Simulation summary

- W2MoSi6 (C222), (001) facet, t_film = 19.9 Å: rSCAN (remark: doubtful: it includes the strain energy of another functional's geometry) specific surface energy 2.1 J m⁻²
- CdHgAsI (R3m), (11-20) facet, t_film = 6.7 Å: vdW-DF-cx (remark: doubtful: it includes the strain energy of another functional's geometry) specific surface energy 0.3 J m⁻²
- ScHf5 (P-62m), (10-10) facet, t_film = 9.5 Å: GGA-PBE (remark: doubtful: it includes the strain energy of another functional's geometry) specific surface energy 2.1 J m⁻²
- MoO2 (Fd-3m), (001) facet, t_film = 8.1 Å: r²SCAN specific surface energy -0.2 J m⁻²
- MgTaNbO6 (P-421m), (100) facet, t_film = 9.5 Å: BLYP (remark: doubtful: it includes the strain energy of another functional's geometry) specific surface energy 0.8 J m⁻²
- zircon-type YAsO4 (I41/amd), (110) facet, t_film = 10.0 Å: MS2 (remark: doubtful: it includes the strain energy of another functional's geometry) specific surface energy 0.9 J m⁻²
- Sc5AlN6 (C2/m), (100) facet, t_film = 13.4 Å: GGA-PBEsol (remark: doubtful: it includes the strain energy of another functional's geometry) specific surface energy 1.2 J m⁻²
- CoPd2Ni (Pmm2), (110) facet, t_film = 10.6 Å: GGA-PBEsol specific surface energy 1.9 J m⁻²